DFT results

substrate-free alpha-Ga2O3 film (R-3c corundum) with (11-20) orientation and 6 layers of cations, indexed on a 5.0 × 5.0 × 13.4 Å cell, bare | r2SCAN+rVV10 (remark: not checked against measurements) | γ_surf (mean of both faces): 1.91 J/m^2 | energy relative to the bulk β (C2/m) phase: 382.4 meV per cation | energy of the crystal that it was cut from relative to the bulk β (C2/m) phase: -1.3 meV per cation | unsigned vacuum potential jump ΔV_vac between opposite faces: 0.00 eV
amorphous In-Zn oxide (In:Zn = 1:3), In atom (bonded to 5 O; 3.92 Å from the defect) at interstitial H (charge -1; as H on metal; nearest metals Zn at 1.6 Å, Zn at 1.7 Å, In at 2.7 Å, Zn at 2.7 Å and In at 2.8 Å) | r²SCAN (remark: such values missed their lab check, which had only other elements; a learned potential made the glass; usually not the lowest form at this charge) | ¹¹⁵In quadrupolar coupling constant C_Q: 260 MHz | quadrupole asymmetry parameter η: 0.12
gas-phase reaction CH3N(CH3)CHCH2 → HN(CH3)2 + C2H2 | ωB97M-V//PBE0-D3(BJ) (remark: not checked against measurements) | ΔH_298K of reaction: 165.9 kJ/mol
wurtzite GaN co-doped with Ca (4.17% of cation sites) and Ti (4.17% of cation sites), stress-free, one quasi-random Ga44Ca2Ti2N48 cell, uniform polarization reversal through the layered hexagonal structure | DFT-LDA (remark: not checked against measurements) | barrier height for polarization switching: 411.7 meV per formula unit | energy difference between the reversed and initial states at fixed dopant positions: 2.7 meV per formula unit | spontaneous polarisation along c, taken as half the switched charge: 133.7 μC/cm2
aqueous-phase hydrolysis of the Ga-P linkage by water in the Ga(OH)2(H2O)-PH2 cluster representing GaP, 4 further explicit waters, in pure water, hydrolysis | LC-ωPBE-D3(BJ)/SMD//B3LYP-D4 (remark: this method missed its lab check; includes the metal's uptake of water; the metal may hold too few waters) | Gibbs free energy of the reactant complex relative to the separated reactants at 25 °C: -10.4 kJ/mol | Gibbs energy of the first transition state relative to the separated reactants (2 H transfers, 25 °C): 49.8 kJ/mol | free energy of the intermediate with respect to the isolated reactants at 25 °C (bond unbroken, no new group on the metal center except water): 7.5 kJ/mol | relative free energy of the product complex (PC) at 25 °C, with the sum of the isolated reactants set to zero: -14.0 kJ/mol
gas-phase dissociative electron attachment e⁻ + SH(NEt2) → S(NEt2) + H⁻ | CCSD(T)//ωB97X-D3(BJ) (remark: not checked against measurements) | thermodynamic threshold energy at 0 K: 2.20 eV
zinc-blende CdS [F-43m], interstitial Si, with the pure elements as reservoirs | rev-vdW-DF2 with HSE06 band edges (remark: a lower state may be missing; the guest may have taken a host atom's site; not checked against measurements) | formation energy for E_F in the middle of the band gap: 1.92 eV | defect charge state q (E_F at midgap): 2 e
free-standing (110) slab of nonpolar orthorhombic (Pbcn) HfO2 with 6 cation layers, indexed on a 4.9 × 5.7 × 5.2 Å cell, bare | PBEsol on r2SCAN+rVV10 geometries (remark: not checked against measurements) | γ_surf (mean of both faces): 1.47 J/m^2 | E − E(bulk monoclinic P21/c): 433.0 meV per cation | total energy of the corresponding bulk phase relative to the bulk m-phase (P21/c): 133.1 meV per cation | unsigned vacuum potential jump ΔV_vac between opposite faces: 0.00 eV
ZnInGaO4 [R3m, no. 160], substitutional Ti impurity at the Zn site (TiZn), with the pure elements as reservoirs | r2SCAN with HSE06 band edges (remark: not checked against measurements) | formation energy for E_F in the middle of the band gap: -6.24 eV | defect charge state q (E_F at midgap): 2 e
Ru2Si [Pnma, no. 62], free-standing 0.99 nm thick (001) film, 16 atomic layers, both faces Si-terminated and cut 0.24 Å above the next Ru layer, 300 K, current along [010] | RPBE on rescaled r2SCAN geometries (remark: not checked against measurements) | width-normalised Sharvin conductance G_Sh/W: 8.81 G₀/nm | ballistic conductance per unit area: 0.685 ×10¹⁵ S/m² | conductance per unit cross section relative to bulk in the ballistic limit: 0.928 | (σ/τ)/(σ/τ)_bulk at equal constant τ: 0.839
fluorinated m-ZrO2(-111) with 18.0 F/nm², ligand transfer F* + Hhfac → hfac* + HF, which hands hfac to a top Zr atom (originally bonded to 5 F and 3 O), 1.33 nm² cell | transition-state theory on ωB97M-V//r2SCAN+rVV10 (remark: r2SCAN+rVV10 missed its lab check on barriers; a lower path may exist; the starting site has a lower form; the surface is metastable, as it has a lower form) | log10 of the rate in s⁻¹ at which a free site reacts over the barrier with the gas at 1 Torr, 150 °C: -5.3 | log10 of the rate in s⁻¹ at which a free site reacts over the barrier with the gas at 1 Torr, 250 °C: -4.4 | log10 of the rate in s⁻¹ at which a free site reacts over the barrier with the gas at 1 Torr, 350 °C: -3.7 | log10 of the kinetic constant in s⁻¹ for the adsorbed molecule passing over the barrier at 150 °C: -0.4 | log10 of the kinetic constant in s⁻¹ for the adsorbed molecule passing over the barrier at 250 °C: 2.1 | log10 of the kinetic constant in s⁻¹ for the adsorbed molecule passing over the barrier at 350 °C: 3.8
Ti(HCl)(NH2)CpCl adsorbed on N/Ti-terminated TiN(100) | r2SCAN+rVV10//rev-vdW-DF2 (remark: the same calculation in rev-vdW-DF2 missed its lab check; close to its periodic image, so may depend on the cell's size; some starts fell apart, so it may be short-lived) | formation energy relative to Ti(s), CH4(g), HCl(g), NH3(g) and H2(g): 1.48 eV
clean (110) surface of molybdenum, C atom (bonded to H and 2 C, and to 2 Mo of the surface; one of 2 alike) of intact adsorbed Mo(C6H6)2, coverage 0.89 per nm² | r2SCAN ΔSCF on r2SCAN+rVV10 geometries (remark: not checked against measurements; partly dissociated, with a bond stretched by over 18%; at best metastable, as a reacted form is lower) | core-level C 1s binding-energy shift (relative to C bonded to H, 2 C and Mo in gaseous Mo(C6H6)2, after adding the adsorbate-free surface's work function): -1.12 eV | initial-state part of the C 1s shift (relative to C bonded to H, 2 C and Mo in gaseous Mo(C6H6)2, after adding the adsorbate-free surface's work function): 1.44 eV | final-state (screening) part of the C 1s shift (relative to C bonded to H, 2 C and Mo in gaseous Mo(C6H6)2, after adding the adsorbate-free surface's work function): -2.56 eV
MgO, substitutional Zn impurity at the Mg site (ZnMg), neutral, 1e20 defects/cm³ | HSE06 (partly with r2SCAN force constants) + T-matrix and Boltzmann transport (remark: the same calculation in r2SCAN missed its lab check) | mean phonon relaxation rate due to defect scattering at 2 THz: 0.38 ns⁻¹ | mean phonon relaxation rate due to defect scattering at 3 THz: 3.3 ns⁻¹ | mean phonon relaxation rate due to defect scattering at 4 THz: 30 ns⁻¹ | mean phonon relaxation rate due to defect scattering at 6 THz: 110 ns⁻¹ | mean phonon relaxation rate due to defect scattering at 8 THz: 31 ns⁻¹ | mean phonon relaxation rate due to defect scattering at 12 THz: 27 ns⁻¹
HfO2 in the tetragonal P42/nmc phase with 12.5% yttrium and 12.5% niobium substitution on the cation sublattice, stress-free, one quasi-random Hf24Y4Nb4O64 cell | HSE06 on r2SCAN+rVV10 geometries (remark: not checked against measurements) | calculated bandgap energy (counting any defect levels): 4.77 eV
bare ruthenium(0001), tetrakis(tert-butoxo)hafnium adsorbed on a full inhibitor layer of (dimethylamino)trimethylsilane (bound by SiMe3(NMe2) → SiC5H14N* + ½ H2; 1.9 per nm²), less one molecule per cell,, 1.57 nm² cell | transition-state theory on rev-vdW-DF2//r2SCAN+rVV10 (remark: not checked against measurements; the inhibitors move aside, over an unknown barrier; with estimated vibrations) | Arrhenius desorption activation energy of the intact molecule at 250 °C: 0.85 eV | 150 °C rate constant for desorption as the intact molecule, as log10(k/s⁻¹): 10.6 | 250 °C rate constant for desorption as the intact molecule, as log10(k/s⁻¹): 12.6
product complex for the gas-phase ligand-exchange reaction AlH(CH3)2 + SiH2Cl2 → AlH2(CH3) + SiHCl2CH3, singlet | PW6B95-D3(BJ)//ωB97X-D3(BJ) (remark: not checked against measurements) | ΔH(298 K) relative to separated reactants: -50.5 kJ/mol
wet-etch reaction in which liquid water breaks the Si-Si bond of silicon modeled as a Si(OH)3-SiH3 cluster, 3 further explicit waters, in pure water, associative path | ωB97M-V/C-PCM//B3LYP-D4 (remark: this method missed its lab check) | relative free energy of the product complex (PC) at 25 °C, with the sum of the isolated reactants set to zero: -100.8 kJ/mol
a-In–Ga–Zn–O with cation ratio In:Ga:Zn = 1:3:2, O atom (bonded to 1 In, 1 Ga and 2 Zn at 1.83 to 2.30 Å), defect-free, quenched sample 5 | HSE06 on r2SCAN geometries (remark: such values missed their lab check; a learned potential made the glass) | ¹⁷O quadrupolar coupling constant C_Q: -3.31 MHz
SiPh(OMe)3 adsorbed on bare α-MoO3(010), coverage 0.77 per nm², intact | HSE06-D3//r2SCAN+rVV10 (remark: not checked against measurements) | E_slab+ads − E_slab − E_ads,free: -0.69 eV
gaseous OsI, name: osmium monoiodide | PBE0-D3(BJ)//ωB97X-D3(BJ) (remark: not checked against measurements; includes a large, rough spin-orbit shift; not a one-electron transition, so may not be a spectrum's first strong band; probably a little low, as the bonds to iodine come out too short) | EA (vertical): 1.70 eV | VDE of the anion: 2.00 eV
the Pd adatom on Pd/Si-terminated Fe2P-type Pd2Si(11-21), top atoms shifted to the lowest form found in the cut's own cell | r²SCAN (remark: not checked against measurements; the vibrations may not be converged with the k-points; the crystal distorts easily, so it may depend on the cell; may be far off, as the crystal is nearly unstable; the path runs obliquely to this direction) | jump attempt frequency across [11-2] in Vineyard's harmonic transition state theory: 18 THz
bare RuAl(110), N atom (bonded to 2 C and Hf, and to Ru of the surface; one of 2 alike) of intact adsorbed HfCp(NMe2)3, coverage 1.00 per nm² | PBEsol ΔSCF on r2SCAN+rVV10 geometries (remark: its lab check passed, but had no case like this; partly dissociated, with a bond stretched by over 18%; at best metastable, as a reacted form is lower) | E_B(N 1s) (E_F = 0, calibrated to one experimental line): 398.74 eV
a 5-atom Ir cluster on α-cristobalite SiO2(101) with 4.9 single silanols per nm², lowest form found, unreacted with the surface | r2SCAN+rVV10 (remark: this method missed its lab check; may include a change of the surface itself; rests on an intact structure that is metastable against reacting with the surface) | binding energy per atom relative to isolated adatoms (positive = bound): 2.70 eV | ΔE for detaching one adatom to infinite separation on the surface: 3.20 eV | E_form per atom (vs. bulk metal): 3.56 eV | mean adsorption energy per atom relative to free atoms (positive = exothermic): 4.02 eV | dissociation energy into adsorbed 3-atom and 2-atom clusters: 3.93 eV
an isolated pair of neutral H and Re atoms, lowest electronic state found, classical scattering by the repulsive part of the potential, by centre-of-mass energy | scalar-relativistic ωB97M-V (remark: not checked against measurements) | transport cross-section σ_tr at E = 100 eV: 1.19 Å² | transport cross-section σ_tr at E = 300 eV: 0.587 Å² | transport cross-section σ_tr at E = 1000 eV: 0.227 Å² | transport cross-section σ_tr at E = 3000 eV: 0.0841 Å²
SiBr4 adsorbed on bare CoSi2(111), ending in a Si-Co-Si trilayer, coverage 0.91 per nm², intact | r2SCAN+rVV10 (remark: at best metastable, as a reacted form is lower in r2SCAN+rVV10) | deformation energy of the surface: 0.00 eV | adsorbate deformation energy: 0.00 eV | interaction energy of the strained adsorbate and surface in the distortion/interaction analysis: -0.51 eV | E_c^nl contribution to E_ads: -0.38 eV | ΔZPVE upon adsorption: 0.00 eV | highest harmonic wavenumber of the adsorbate: 490 cm-1
AlSb, substitutional P impurity at the Sb site (PSb), neutral, 1e20 defects/cm³ | HSE06 (partly with r2SCAN force constants) + T-matrix and Boltzmann transport (remark: the same calculation in r2SCAN missed its lab check) | LTC at 300 K with the defect modelled solely by its mass difference ΔM: 36.1 W/m-K | LTC at 300 K with the defect modelled solely by changes in interatomic force constants: 49.3 W/m-K
zircon-type HfSiO4, N-vacancy pair (NO–VO), charge +2, spin 1/2, about Cs symmetry, nucleus: Hf with 6 O at 2.00 to 2.21 Å and 1 N at 2.26 Å, 2.26 Å from the atom with the most spin | DD-PBE0 on HSE06 geometries (remark: the isotropic part lacks core polarization) | ¹⁷⁷Hf Fermi contact hyperfine interaction: -19.4 MHz | dipolar ¹⁷⁷Hf hyperfine coupling constant T (A∥ = a_iso + 2T): -0.94 MHz
Ga (single atom) / free-standing pristine 1L GaSe | rev-vdW-DF2 on r2SCAN+rVV10 geometries (remark: not checked against measurements) | energy barrier for passing through the monolayer from the landing site: 1.59 eV
amorphous In-Ga-Zn oxide (In:Ga:Zn = 1:1:4), O atom (neighbours Ga at 1.86 Å (which has 4 O), Zn at 1.94 Å (4 O), In at 2.21 Å (5 O); 2.61 Å from the defect) at an O vacancy (charge +2; the missing O was bonded to 2 In and 2 Zn; nearest metals Zn at 2.4 Å, In at 2.4 Å, In at 2.4 Å, Zn at 2.9 Å and Zn at 3.4 Å) | r2SCAN with a full core hole (remark: such values missed their lab check; a learned potential made the glass) | oxygen K-edge absorption threshold shift ΔE relative to the same atom in the absence of the defect: -0.32 eV | ΔE_centroid (O K-edge XAS, relative to the same atom without the defect): -0.21 eV
the gas-phase dissociation AlOBr → AlO + Br | r2SCAN-D4//ωB97X-D3(BJ) (remark: not checked against measurements) | BDE(0 K): 3.70 eV
CuAl [C2/m], Cu vacancy, cell with β = 125° | r2SCAN + transition-state theory with r2SCAN vibrations (remark: this method missed its lab check on diffusion in compounds; the path runs obliquely to this direction) | log₁₀ of the defect's own diffusivity parallel to c (cm²/s, not multiplied by defect concentration) at 300 °C: -13.8